Crystal	Symmetry	System	Functional	Average in-plane normal stress (+ tensile, − compressive) [GPa]
uranium platinum boride (UPt4B)	P6/mmm, #191	+1.5% biaxial strain in the (11-20) plane, other dimensions held	hybrid DFT (HSE06)	6.614
Y2ZrIr3 intermetallic	P4/mmm, #123	-1% biaxial strain in the (001) plane	DFT-PBEsol	-2.597
KRuO3	R-3	+1.5% biaxial strain in the (0001) plane	DFT (r2SCAN)	4.547
BaCo2Si	P63/mmc	-3.6% biaxial strain in the (0001) plane, other dimensions held	DFT-PBEsol	-9.966
FePt2Zn	P4/mmm	-1.2% biaxial strain in the (001) plane	DFT (LDA)	-3.191
HfFeAl5	P4/mmm	-3.6% biaxial strain in the (110) plane, other dimensions held	DFT (r2SCAN)	-12.99
Ac4SiGeI4	P2/m, #10	+2.4% biaxial strain in the (001) plane, other dimensions held	PET-OMat-S+D3(BJ) (machine-learned potential)	1.418
MnFe4Pt3 intermetallic	Pm, #6	-1% biaxial strain in the (001) plane	SevenNet-0 (machine-learned potential)	-2.136
tungsten chromium oxide (W3CrO12)	Cm, #8	+3% biaxial strain in the (001) plane, other dimensions held	DFT (r2SCAN)	6.836
magnesium cobalt nickel oxide (MgCoNi3O8)	R-3m, #166	+1.5% biaxial strain in the (11-20) plane	hybrid DFT (HSE06)	2.818
manganese mercury selenide (MnHg3Se4)	P-43m, #215	+1% biaxial strain in the (111) plane	DFT-PBEsol	0.805
MgAl2O4	Cmcm	+3.6% biaxial strain in the (001) plane	DFT (r2SCAN)	15.08
Li3PSe4	Pmn2_1, #31	-2.4% biaxial strain in the (010) plane, other dimensions held	DFT (r2SCAN)	-1.664
InBi intermetallic	P4/nmm, #129	-3.6% biaxial strain in the (100) plane, other dimensions held	DFT-PBEsol	-3.923
Ba3IrO6	C2/m	-2.4% biaxial strain in the (010) plane	DFT-PBEsol	-4.196
indium tungsten oxide (In6WO12)	R-3, #148	+1.5% biaxial strain in the (11-20) plane, other dimensions held	DFT-PBEsol	5.283